hafnium ruthenium silicide (HfRu2Si2) (space group I4/mmm, tetragonal), same cell size and shape as HfNi2Si2 by HSE12s+SOC => calculated electronic band gap 0.00 eV